Relaxed structures from a DFT study of N on O's site near the interface of Al2O3 on Al0.25Ga0.75N(0001)

They can include metastable forms and reference structures, such as a clean host or a free molecule. Learned potentials proposed many of the starting structures, and made any amorphous part.

A periodic cell (Al71Ga56H4N76O78, charge +2, net moment 1 μB), relaxed in r2SCAN:
285
Lattice="11.4785 0 0 -0.4415 11.47 0 -0.3357 -0.4538 23.5157" pbc="T T T"
N 3.484 0.889 0.021
N 5.571 3.179 0.048
N 2.519 4.007 0.132
N 10.938 4.8 0.129
N 7.831 5.497 0.072
N 0.797 10.09 0.066
N 0.347 1.682 0.205
N 8.712 2.399 0.159
N 4.702 6.295 0.21
N 6.91 8.593 0.195
N 6.527 0.16 0.329
N 1.724 7.083 0.29
N 10.028 7.847 0.34
N 3.936 9.329 0.263
N 9.107 10.923 0.343
Al 5.168 1.457 0.732
Ga 2.173 2.181 0.724
Ga 7.339 3.72 0.693
Ga 10.465 3.005 0.753
Ga 4.315 4.464 0.772
Ga 1.209 5.256 0.817
Ga 9.556 6.002 0.82
Ga 6.53 6.763 0.789
Ga 2.556 10.625 0.767
Ga 10.95 11.336 0.815
Al 8.274 0.717 0.892
Al 3.475 7.572 0.857
Ga 0.344 8.353 0.86
Ga 8.654 9.093 0.912
Al 5.655 9.832 0.872
N 5.162 1.376 2.683
N 2.143 2.155 2.704
N 10.505 2.958 2.711
N 7.388 3.714 2.7
N 4.305 4.478 2.738
N 2.544 10.652 2.733
N 8.23 0.667 2.776
N 1.226 5.293 2.771
N 9.597 6.004 2.78
N 6.51 6.786 2.754
N 3.387 7.548 2.75
N 0.379 8.293 2.807
N 8.709 9.076 2.835
N 5.651 9.874 2.764
N 10.938 11.355 2.763
Al 6.491 0.164 3.348
Al 3.432 0.916 3.337
Ga 0.355 1.685 3.349
Ga 5.627 3.176 3.317
Ga 2.534 3.961 3.339
Ga 8.726 2.461 3.352
Ga 10.937 4.734 3.381
Ga 7.819 5.487 3.365
Ga 4.74 6.269 3.359
Al 1.669 7.032 3.381
Ga 10.055 7.794 3.394
Ga 6.94 8.563 3.42
Ga 3.861 9.351 3.359
Ga 0.8 10.099 3.399
Ga 9.153 10.873 3.401
N 6.512 0.138 5.261
N 3.396 0.867 5.26
N 0.304 1.698 5.314
N 8.778 2.446 5.319
N 5.635 3.179 5.285
N 2.528 3.951 5.3
N 7.798 5.514 5.334
N 4.784 6.286 5.334
N 1.655 7.013 5.287
N 3.842 9.363 5.327
N 10.915 4.684 5.351
N 10.018 7.815 5.363
N 6.979 8.528 5.393
N 0.823 10.098 5.353
N 9.164 10.802 5.37
Ga 11.389 -0.107 5.947
Ga 8.277 0.651 5.916
Ga 5.165 1.393 5.895
Ga 2.09 2.162 5.932
Al 10.499 2.933 5.941
Ga 7.407 3.694 5.905
Ga 4.305 4.468 5.874
Ga 1.211 5.23 5.945
Ga 9.595 5.996 5.925
Al 6.519 6.769 5.916
Ga 3.416 7.558 5.917
Ga 0.337 8.303 5.937
Ga 5.631 9.833 5.937
Al 2.545 10.605 5.931
Al 8.719 9.054 5.954
N 4.256 4.439 7.825
N 6.519 6.749 7.842
N 2.57 10.567 7.841
N -0.054 -0.083 7.911
N 8.278 0.664 7.881
N 5.157 1.387 7.856
N 2.057 2.188 7.918
N 10.499 2.875 7.862
N 7.433 3.64 7.871
N 1.241 5.196 7.937
N 9.599 5.973 7.886
N 3.426 7.594 7.886
N 0.334 8.283 7.897
N 8.716 9.052 7.902
N 5.605 9.815 7.94
Al 8.758 2.396 8.445
Ga 5.619 3.18 8.408
Ga 4.72 6.239 8.377
Ga 6.94 8.527 8.447
Ga 6.508 0.161 8.512
Ga 3.388 0.886 8.507
Al 0.334 1.659 8.526
Al 2.552 3.926 8.462
Ga 10.902 4.686 8.507
Ga 7.831 5.448 8.456
Ga 1.668 7.022 8.503
Ga 10.058 7.746 8.514
Al 3.851 9.344 8.494
Ga 0.803 10.063 8.532
Ga 9.202 10.873 8.475
N 8.81 2.377 10.336
N 4.665 6.174 10.296
N 5.596 3.214 10.356
N 2.613 3.927 10.387
N 7.807 5.376 10.42
N 3.865 9.391 10.401
N 9.27 10.919 10.411
N 6.47 0.189 10.485
N 3.363 0.856 10.49
N 0.316 1.672 10.48
N 10.859 4.682 10.497
N 1.699 7.006 10.488
N 10.061 7.718 10.469
N 0.844 10.014 10.504
N 7.024 8.746 10.825
Ga 7.423 3.544 10.882
Al 4.318 4.446 10.94
Ga 1.223 5.183 10.897
Ga 5.105 1.481 11.031
Al 10.471 2.902 11.038
Ga 3.492 7.575 10.964
Ga 8.94 9.189 11.018
Ga 8.306 0.629 11.089
Ga 2.074 2.19 11.073
Ga 6.319 6.265 11.138
Al 5.519 9.981 11.106
Al 2.533 10.575 11.127
Ga -0.016 -0.157 11.176
Ga 9.502 5.978 11.173
Ga 0.357 8.227 11.157
N 6.948 7.845 11.906
H 8.332 0.573 12.62
O 4.979 4.862 12.648
O 7.38 3.297 12.733
O 1.233 5.016 12.732
O 4.035 7.468 12.74
O 4.717 2.099 12.845
O 9.252 9.082 12.818
O 5.23 9.997 12.829
O 10.426 2.973 12.861
O 2.549 10.795 12.907
O 1.867 2.445 12.989
O 8.835 6.158 12.989
O -0.211 10.823 12.988
O 0.286 7.901 13.062
Al 8.289 7.807 13.484
Al 5.761 3.396 13.607
Al 8.81 2.853 13.748
Al 0.509 3.608 13.662
Al 4.057 6 13.8
Al 0.86 6.391 13.81
Al 5.147 8.461 13.836
Al 4.05 10.891 13.934
Al 3.314 2.271 13.995
Al 10.688 9.28 13.968
Al 1.593 -0.234 14.17
O -0.412 5.345 14.505
O 8.711 1.302 14.628
O 2.475 6.245 14.618
O 6.976 8.566 14.582
O 5.578 0.472 14.848
O 4.137 3.746 14.757
Al 9.279 5.735 14.791
O 5.189 6.859 14.816
O 3.171 0.718 14.928
O 9.589 7.63 14.942
O 9.006 3.975 15.036
O 4.147 9.419 14.965
O 0.478 0.859 15.08
O 6.659 2.944 15.1
O 0.755 9.709 15.104
O 9.505 10.237 15.112
Al 10.204 0.489 15.269
O 0.891 3.412 15.387
Al 7.083 1.126 15.461
O 7.499 5.852 15.524
Al 8.011 9.584 15.774
Al 6.545 7.265 15.991
Al 7.485 4.156 16.198
Al -0.137 4.787 16.288
Al 4.591 0.825 16.402
Al 2.352 6.418 16.396
O 7.26 11.018 16.394
Al 0.57 1.995 16.566
Al 4.346 3.957 16.557
O 0.697 6.256 16.692
O 2.498 8.153 16.742
Al 4.001 9.103 16.677
O 10.328 1.341 16.776
O 9.734 5.725 16.773
Al 0.973 9.157 16.763
Al 9.651 7.507 16.89
O 7.964 8.198 16.884
O 6.211 1.392 17.075
O 3.83 2.34 17.063
O 5.919 4.471 17.226
O 5.309 7.961 17.183
O 3.245 5.179 17.256
O 10.784 8.834 17.27
O 3.974 10.754 17.342
O -0.189 3.473 17.532
O 8.492 3.736 17.659
Al 7.198 0.297 17.95
O 1.552 1.37 17.976
Al 9.619 2.426 17.958
O 1.557 9.852 18.341
O 8.514 1.137 18.648
Al 9.063 5.285 18.551
Al 3.251 2.274 18.768
O 9.705 7.152 18.818
Al 5.074 7.603 18.927
Al 10.277 9.264 18.956
Al 1.53 -0.041 19.1
Al 5.873 4.568 19.062
O 5.918 10.736 19.109
O 2.1 3.639 19.177
Al 2.909 5.264 19.247
O 3.746 8.774 19.187
O 8.677 10.047 19.191
O -0.629 10.973 19.163
Al 0.276 3.43 19.334
O 4.631 5.947 19.285
O 1.655 6.596 19.297
Al 4.103 10.628 19.261
O 3.397 0.575 19.477
O 10.579 2.108 19.473
O 4.77 3.206 19.507
O 10.631 4.893 19.463
Al 1.938 8.402 19.495
Al 9.862 0.438 19.578
O 7.516 5.146 19.567
Al -0.21 6.616 19.693
Al 7.116 9.622 19.74
O 6.497 8.03 19.792
O 0.105 8.463 19.93
O 1.577 -0.327 21.016
O 6.702 2.011 21.212
O 0.542 3.582 21.209
O 3.02 5.077 21.169
O 3.971 10.544 21.191
O 9.293 0.545 21.296
O 2.048 8.602 21.316
O 3.392 2.234 21.445
Al 5.209 2.861 21.41
O 5.772 4.691 21.405
O 8.926 3.781 21.472
Al 7.576 5.056 21.512
O 10.798 6.31 21.454
O 7.235 9.683 21.506
Al 3.167 0.405 21.559
O 8.005 6.852 21.607
O 4.809 7.576 21.585
O 10.016 9.21 21.624
Al 0.468 9.531 21.627
Al 10.578 4.485 21.737
Al 8.317 2.051 21.777
Al 2.228 3.586 21.767
Al 6.613 8.001 21.762
Al 4.452 5.829 21.858
Al 3.656 8.934 21.918
Al 9.611 7.476 22.03
Al 8.745 10.41 22.039
H 0.004 1.2 22.699
H 6.225 -0.314 22.819
H 1.355 6.647 22.784

A periodic cell (Al71Ga56H4N76O78, charge +1, net moment 2 μB), relaxed in r2SCAN:
285
Lattice="11.4785 0 0 -0.4415 11.47 0 -0.3357 -0.4538 23.5157" pbc="T T T"
N 3.485 0.888 0.02
N 5.572 3.18 0.041
N 2.522 4.004 0.129
N 10.941 4.797 0.121
N 7.835 5.497 0.067
N 0.796 10.091 0.065
N 0.349 1.683 0.2
N 8.714 2.4 0.155
N 4.704 6.293 0.207
N 6.912 8.595 0.188
N 6.529 0.164 0.319
N 1.727 7.082 0.282
N 10.031 7.846 0.332
N 3.939 9.329 0.26
N 9.108 10.923 0.337
Al 5.168 1.459 0.73
Ga 2.174 2.181 0.726
Ga 7.342 3.721 0.691
Ga 10.467 3.005 0.752
Ga 4.316 4.465 0.771
Ga 1.212 5.256 0.811
Ga 9.561 6.001 0.815
Ga 6.532 6.765 0.785
Ga 2.557 10.625 0.765
Ga 10.951 11.339 0.812
Al 8.275 0.72 0.886
Al 3.477 7.573 0.852
Ga 0.347 8.353 0.856
Ga 8.657 9.094 0.906
Al 5.657 9.837 0.865
N 5.162 1.387 2.675
N 2.143 2.163 2.702
N 10.506 2.964 2.706
N 7.388 3.722 2.691
N 4.306 4.486 2.731
N 6.512 6.794 2.742
N 3.387 7.555 2.74
N 2.542 10.664 2.727
N 8.23 0.677 2.765
N 1.229 5.3 2.763
N 9.601 6.01 2.77
N 0.383 8.302 2.798
N 8.713 9.086 2.822
N 5.651 9.887 2.752
N 10.939 11.366 2.756
Al 6.492 0.177 3.343
Al 3.433 0.927 3.337
Ga 5.628 3.186 3.317
Ga 2.536 3.97 3.341
Ga 0.356 1.693 3.354
Ga 8.726 2.469 3.352
Ga 10.94 4.74 3.379
Ga 7.821 5.497 3.36
Ga 4.742 6.278 3.354
Al 1.671 7.04 3.377
Ga 10.058 7.803 3.384
Ga 6.941 8.574 3.41
Ga 3.86 9.36 3.351
Ga 0.799 10.11 3.399
Ga 9.153 10.885 3.396
N 6.512 0.164 5.248
N 3.396 0.886 5.257
N 0.304 1.711 5.315
N 8.777 2.462 5.314
N 5.636 3.199 5.278
N 2.532 3.965 5.296
N 10.92 4.694 5.342
N 7.802 5.532 5.319
N 4.785 6.303 5.318
N 1.654 7.026 5.277
N 10.024 7.831 5.34
N 3.834 9.379 5.307
N 0.818 10.116 5.348
N 6.98 8.55 5.366
N 9.162 10.825 5.353
Ga 8.277 0.668 5.924
Ga 5.167 1.415 5.9
Ga 2.089 2.18 5.94
Al 10.497 2.947 5.944
Ga 7.407 3.715 5.905
Ga 4.309 4.489 5.878
Ga 1.214 5.244 5.946
Ga 9.602 6.015 5.912
Al 6.521 6.794 5.909
Ga 3.417 7.574 5.91
Ga 0.338 8.317 5.936
Al 8.723 9.074 5.936
Ga 5.627 9.855 5.92
Al 2.543 10.622 5.926
Ga 11.38 -0.093 5.958
N 4.26 4.469 7.822
N 6.525 6.788 7.808
N 8.737 9.079 7.845
N 2.561 10.593 7.83
N -0.067 -0.065 7.922
N 8.278 0.687 7.887
N 5.156 1.423 7.856
N 2.051 2.212 7.923
N 10.493 2.892 7.86
N 7.432 3.672 7.862
N 1.247 5.214 7.931
N 9.619 5.999 7.859
N 3.421 7.615 7.868
N 0.339 8.303 7.891
N 5.585 9.854 7.883
Ga 5.622 3.215 8.428
Ga 7.845 5.489 8.428
Ga 4.733 6.273 8.377
Ga 6.499 0.176 8.508
Ga 3.389 0.909 8.507
Al 0.325 1.675 8.536
Al 8.746 2.427 8.458
Al 2.563 3.951 8.472
Ga 10.905 4.705 8.5
Ga 1.671 7.041 8.504
Ga 10.052 7.778 8.503
Ga 6.952 8.594 8.452
Al 3.85 9.367 8.473
Ga 0.8 10.083 8.532
Ga 9.187 10.872 8.499
N 8.778 2.44 10.346
N 4.731 6.245 10.299
N 5.599 3.249 10.371
N 2.642 3.962 10.389
N 7.825 5.486 10.378
N 6.923 8.658 10.44
N 3.852 9.407 10.377
N 9.207 10.866 10.448
N 6.458 0.183 10.477
N 3.362 0.878 10.483
N 0.298 1.672 10.491
N 10.872 4.688 10.484
N 1.694 7.021 10.492
N 10.056 7.745 10.459
N 0.84 10.034 10.503
Ga 7.404 3.675 10.902
Ga 1.233 5.189 10.893
Ga 6.476 6.767 10.855
Ga 5.118 1.496 11.026
Al 10.455 2.917 11.043
Al 4.369 4.532 10.971
Ga 3.498 7.592 10.953
Ga 8.757 9.094 11.008
Al 5.576 9.901 11.024
Ga 8.278 0.665 11.074
Ga 2.077 2.213 11.062
Ga 9.529 5.997 11.148
Ga 0.337 8.248 11.143
Al 2.541 10.59 11.109
Ga -0.066 -0.185 11.174
H 8.313 0.676 12.609
O 7.346 3.364 12.746
O 4.762 4.764 12.729
O 1.185 4.998 12.729
N 6.697 7.163 12.681
O 3.981 7.495 12.754
O 9.105 9.006 12.834
O 5.322 9.921 12.775
O 4.739 2.015 12.857
O 10.41 2.976 12.871
O 2.578 10.778 12.901
O 1.871 2.422 12.989
O 8.962 6.143 13.009
O -0.237 10.768 12.991
O 0.239 7.889 13.056
Al 5.706 3.38 13.619
Al 8.77 2.849 13.746
Al 0.516 3.569 13.662
Al 8.267 7.726 13.664
Al 4.025 6.032 13.781
Al 0.842 6.382 13.79
Al 5.253 8.393 13.806
Al 10.63 9.253 13.948
Al 4.124 10.814 13.873
Al 3.322 2.194 13.985
Al 1.154 11.184 14.177
O 8.704 1.288 14.631
O -0.385 5.354 14.567
O 2.446 6.22 14.627
O 5.582 0.413 14.849
O 4.145 3.576 14.831
Al 9.319 5.694 14.837
O 6.972 8.612 14.753
O 5.166 6.821 14.861
O 4.193 9.364 14.917
O 3.15 0.677 14.96
O 9.594 7.601 15.001
O 0.467 0.821 15.074
O 6.683 2.922 15.089
O 9.014 3.952 15.055
O 0.746 9.67 15.111
O 9.49 10.21 15.13
Al 10.19 0.467 15.267
O 0.873 3.377 15.396
Al 7.071 1.108 15.463
O 7.52 5.862 15.539
Al 8.016 9.589 15.879
Al 6.541 7.264 16.036
Al 7.485 4.139 16.195
Al -0.107 4.756 16.319
Al 4.55 0.784 16.381
Al 2.359 6.385 16.407
O 7.283 11.045 16.449
Al 0.566 1.954 16.567
Al 4.342 3.887 16.583
Al 4.012 9.072 16.62
O 2.508 8.128 16.736
O 10.323 1.305 16.786
O 9.748 5.697 16.806
O 0.726 6.198 16.797
Al 0.978 9.134 16.771
Al 9.656 7.48 16.936
O 7.985 8.182 16.975
O 6.172 1.381 17.065
O 3.812 2.287 17.118
O 5.922 4.44 17.229
O 5.302 7.951 17.21
O 3.258 5.143 17.269
O 10.795 8.807 17.298
O 3.965 10.706 17.329
O -0.192 3.436 17.548
O 8.49 3.714 17.667
Al 7.168 0.327 17.973
O 1.526 1.341 17.994
Al 9.621 2.405 17.961
O 1.56 9.827 18.354
Al 9.072 5.254 18.565
O 8.499 1.14 18.675
Al 3.261 2.249 18.808
O 9.718 7.123 18.85
Al 5.064 7.592 18.947
Al 10.279 9.243 18.98
Al 1.526 -0.065 19.108
Al 5.88 4.554 19.061
O 5.906 10.732 19.114
O 2.104 3.614 19.195
Al 2.916 5.24 19.247
O 3.74 8.752 19.232
O 8.678 10.038 19.2
Al 4.092 10.597 19.25
O -0.631 10.949 19.184
Al 0.282 3.392 19.342
O 4.638 5.929 19.293
O 1.671 6.577 19.332
O 3.395 0.545 19.483
O 10.574 2.083 19.484
O 4.78 3.195 19.523
O 10.639 4.861 19.486
Al 1.939 8.383 19.515
Al 9.855 0.418 19.581
O 7.52 5.133 19.572
Al -0.193 6.59 19.701
Al 7.111 9.617 19.732
O 6.495 8.024 19.797
O 0.112 8.442 19.946
O 1.578 -0.339 21.024
O 6.703 1.997 21.215
O 0.544 3.552 21.218
O 3.029 5.056 21.173
O 3.975 10.534 21.197
O 9.292 0.535 21.3
O 2.045 8.591 21.335
O 3.393 2.218 21.435
Al 5.215 2.854 21.421
O 5.779 4.683 21.413
O 8.925 3.772 21.47
Al 7.579 5.05 21.517
O 10.805 6.296 21.46
O 7.232 9.679 21.501
Al 3.171 0.388 21.561
O 8.008 6.847 21.603
O 4.812 7.565 21.587
O 10.013 9.202 21.619
Al 0.469 9.522 21.634
Al 10.582 4.471 21.727
Al 8.32 2.042 21.774
Al 2.231 3.57 21.766
Al 6.616 7.997 21.759
Al 4.457 5.819 21.858
Al 3.66 8.925 21.915
Al 9.616 7.466 22.023
Al 8.742 10.401 22.036
H 0.007 1.203 22.694
H 6.223 -0.309 22.809
H 1.357 6.648 22.776

A periodic cell (Al71Ga56H4N76O78, charge +3, net moment 2 μB), relaxed in r2SCAN:
285
Lattice="11.4785 0 0 -0.4415 11.47 0 -0.3357 -0.4538 23.5157" pbc="T T T"
N 3.495 0.892 0.031
N 2.523 4.002 0.133
N 10.931 4.788 0.112
N 7.827 5.489 0.078
N 0.792 10.09 0.061
N 0.356 1.675 0.21
N 8.713 2.391 0.184
N 4.697 6.29 0.214
N 6.909 8.579 0.195
N 1.721 7.077 0.285
N 10.025 7.844 0.33
N 3.937 9.329 0.257
N 9.104 10.919 0.347
N 6.529 0.137 0.352
N 5.6 3.158 0.48
Ga 2.175 2.174 0.746
Al 5.152 1.352 0.834
Ga 10.48 2.994 0.762
Ga 7.433 3.74 0.785
Ga 4.26 4.516 0.839
Ga 1.195 5.254 0.815
Ga 9.563 6.006 0.82
Ga 6.531 6.758 0.805
Ga 2.547 10.613 0.77
Ga 10.947 11.329 0.824
Al 8.275 0.703 0.918
Al 3.467 7.578 0.86
Ga 0.338 8.349 0.858
Ga 8.653 9.086 0.918
Al 5.658 9.807 0.885
N 5.16 1.341 2.746
N 2.148 2.145 2.716
N 10.509 2.948 2.716
N 2.541 10.642 2.734
N 8.23 0.654 2.797
N 7.406 3.707 2.757
N 4.298 4.475 2.781
N 1.224 5.282 2.767
N 9.598 5.996 2.778
N 6.51 6.773 2.763
N 3.387 7.54 2.751
N 0.377 8.283 2.803
N 8.709 9.064 2.837
N 5.651 9.857 2.773
N 10.938 11.345 2.768
Ga 5.63 3.162 3.349
Al 6.502 0.134 3.388
Al 3.419 0.896 3.373
Ga 0.356 1.672 3.363
Ga 8.743 2.438 3.387
Ga 2.519 3.95 3.367
Ga 10.934 4.726 3.392
Ga 7.827 5.493 3.397
Ga 4.741 6.275 3.388
Al 1.667 7.022 3.385
Ga 10.056 7.786 3.404
Ga 6.943 8.551 3.436
Ga 3.86 9.342 3.374
Ga 0.798 10.086 3.408
Ga 9.157 10.856 3.418
N 6.515 0.117 5.287
N 3.392 0.852 5.282
N 0.305 1.685 5.321
N 8.783 2.43 5.341
N 5.636 3.165 5.305
N 2.525 3.939 5.315
N 4.785 6.277 5.349
N 1.654 7.001 5.288
N 3.842 9.351 5.335
N 10.915 4.673 5.356
N 7.8 5.506 5.352
N 10.018 7.802 5.368
N 6.979 8.514 5.401
N 0.824 10.085 5.357
N 9.165 10.786 5.38
Ga 8.28 0.633 5.937
Ga 5.166 1.375 5.913
Ga 7.411 3.683 5.923
Ga 4.305 4.457 5.89
Ga 9.597 5.986 5.944
Al 6.52 6.761 5.938
Ga 3.412 7.547 5.931
Ga 0.337 8.29 5.946
Al 2.544 10.588 5.949
Ga 2.088 2.149 5.952
Al 10.505 2.921 5.956
Ga 1.209 5.222 5.958
Al 8.717 9.039 5.971
Ga 5.632 9.812 5.963
Ga 10.949 11.349 5.958
N 4.258 4.426 7.835
N -0.053 -0.096 7.916
N 8.279 0.648 7.894
N 5.16 1.369 7.868
N 2.059 2.174 7.929
N 10.505 2.863 7.869
N 7.439 3.629 7.883
N 1.241 5.185 7.943
N 9.597 5.96 7.898
N 6.519 6.739 7.854
N 3.423 7.58 7.89
N 0.334 8.27 7.901
N 8.712 9.037 7.913
N 2.57 10.552 7.854
N 5.605 9.795 7.96
Al 8.765 2.38 8.449
Ga 5.623 3.164 8.409
Ga 4.723 6.231 8.389
Ga 6.51 0.142 8.527
Ga 3.391 0.871 8.516
Al 0.336 1.644 8.534
Al 2.553 3.915 8.468
Ga 10.903 4.675 8.516
Ga 7.826 5.441 8.477
Ga 1.668 7.011 8.512
Ga 10.057 7.735 8.522
Ga 6.94 8.508 8.489
Al 3.849 9.325 8.509
Ga 0.801 10.049 8.539
Ga 9.203 10.857 8.484
N 8.823 2.357 10.337
N 4.663 6.161 10.296
N 5.605 3.193 10.354
N 2.614 3.913 10.393
N 7.797 5.365 10.436
N 3.86 9.367 10.413
N 9.271 10.905 10.415
N 6.472 0.168 10.502
N 3.368 0.842 10.5
N 0.321 1.657 10.483
N 10.862 4.672 10.504
N 1.694 6.995 10.492
N 10.061 7.708 10.473
N 0.842 10.004 10.508
N 7.024 8.723 10.814
Ga 7.438 3.528 10.863
Al 4.326 4.43 10.916
Ga 1.225 5.174 10.899
Ga 5.11 1.467 11.03
Al 10.48 2.891 11.034
Ga 3.489 7.548 10.981
Ga 8.936 9.175 11.018
Ga 8.312 0.613 11.096
Ga 2.076 2.176 11.071
Al 5.518 9.952 11.108
Al 2.531 10.558 11.128
Ga -0.019 -0.169 11.179
Ga 9.498 5.97 11.169
Ga 6.29 6.208 11.211
Ga 0.354 8.22 11.156
N 6.947 7.822 11.894
H 8.35 0.564 12.628
O 5.081 4.888 12.607
O 7.419 3.278 12.718
O 1.252 5.019 12.739
O 4.721 2.138 12.845
O 4.01 7.397 12.762
O 9.236 9.081 12.821
O 5.214 9.944 12.828
O 10.45 2.971 12.859
O 2.542 10.788 12.908
O 1.867 2.447 12.988
O 8.849 6.162 12.985
O -0.221 10.821 12.992
O 0.284 7.911 13.061
Al 8.27 7.804 13.473
Al 5.808 3.415 13.552
Al 8.845 2.848 13.729
Al 0.524 3.611 13.659
Al 4.043 5.91 13.846
Al 0.867 6.404 13.796
Al 5.103 8.41 13.842
Al 4.049 10.86 13.914
Al 3.319 2.301 13.98
Al 10.675 9.274 13.969
Al 1.583 -0.227 14.163
O -0.399 5.367 14.517
O 8.705 1.316 14.632
O 2.449 6.261 14.649
O 6.955 8.548 14.579
O 4.095 3.888 14.682
O 5.58 0.454 14.812
Al 9.292 5.751 14.769
O 5.163 6.826 14.843
O 3.171 0.742 14.912
O 9.602 7.644 14.943
O 9.013 3.98 15.015
O 4.119 9.403 14.962
O 0.458 0.864 15.074
O 6.62 2.96 15.084
O 0.748 9.726 15.114
O 9.489 10.234 15.112
Al 10.186 0.48 15.27
Al 7.07 1.132 15.435
O 0.883 3.418 15.39
O 7.517 5.872 15.47
Al 7.991 9.577 15.763
Al 6.536 7.257 15.981
Al 7.501 4.177 16.14
Al 4.58 0.822 16.344
Al -0.146 4.794 16.291
Al 2.318 6.437 16.414
O 7.249 11.021 16.381
Al 0.536 1.999 16.54
Al 4.336 4.012 16.489
Al 3.982 9.108 16.673
O 10.309 1.328 16.785
O 9.718 5.729 16.774
O 0.681 6.237 16.774
O 2.471 8.168 16.773
Al 0.958 9.193 16.776
O 3.813 2.376 16.942
Al 9.649 7.518 16.881
O 7.956 8.194 16.881
O 6.187 1.394 17.048
O 5.916 4.559 17.119
O 5.302 7.982 17.179
O 3.236 5.192 17.257
O 10.774 8.852 17.287
O 3.948 10.772 17.325
O -0.215 3.468 17.528
O 8.461 3.744 17.641
Al 7.182 0.302 17.924
O 1.55 1.366 17.944
Al 9.594 2.433 17.951
O 1.55 9.885 18.36
Al 9.057 5.297 18.535
Al 3.139 2.253 18.593
O 8.475 1.16 18.657
O 9.699 7.152 18.822
Al 5.884 4.664 18.908
Al 5.067 7.637 18.92
Al 10.259 9.273 18.971
Al 1.51 -0.027 19.125
O 5.899 10.76 19.102
O 2.094 3.63 19.151
Al 2.905 5.271 19.217
O 3.737 8.798 19.188
O 8.658 10.069 19.193
Al 4.082 10.654 19.238
O -0.644 10.986 19.201
O 4.791 3.258 19.307
Al 0.259 3.433 19.329
O 4.636 5.971 19.259
O 1.658 6.601 19.315
O 3.402 0.643 19.468
O 10.563 2.109 19.469
O 10.611 4.885 19.476
O 7.489 5.156 19.548
Al 1.931 8.412 19.493
Al 9.829 0.448 19.582
Al -0.213 6.619 19.688
Al 7.095 9.647 19.745
O 6.489 8.049 19.794
O 0.1 8.47 19.932
O 1.599 -0.289 21.028
Al 5.18 2.908 21.008
O 3.033 5.065 21.138
O 0.557 3.58 21.202
O 3.97 10.562 21.176
O 9.235 0.556 21.299
O 2.045 8.625 21.312
O 6.596 2.013 21.359
O 5.737 4.636 21.426
O 10.788 6.306 21.449
O 3.522 2.289 21.492
O 8.889 3.763 21.463
Al 7.549 5.043 21.514
O 7.216 9.688 21.514
Al 3.206 0.43 21.571
O 7.987 6.836 21.605
O 4.802 7.566 21.585
O 10 9.216 21.616
Al 0.467 9.548 21.625
Al 10.565 4.475 21.714
Al 8.271 2.049 21.813
Al 2.247 3.594 21.771
Al 6.606 8.001 21.759
Al 4.444 5.821 21.863
Al 3.657 8.943 21.908
Al 9.6 7.473 22.019
Al 8.729 10.413 22.044
H 0.019 1.194 22.703
H 6.208 -0.32 22.842
H 1.347 6.646 22.779
